Computed values

| Compound | Symmetry | Functional | Result |
|---|---|---|---|
| CaCuHgO4Y | P2/m, no. 10 | DFT-HSE06 | enthalpy of formation -2.14 eV atom⁻¹ |
| Cu4PtYb(1 0 0) slab | F-43m, no. 216 | DFT-r2SCAN | specific surface energy 1.62 J m⁻² |